Calculated properties

Ir8Co3Ge4 [P4/mmm, No. 123] by r²SCAN -> bulk modulus B 257 GPa
CrSi2-type niobium digermanide by r²SCAN -> bulk modulus B 155 GPa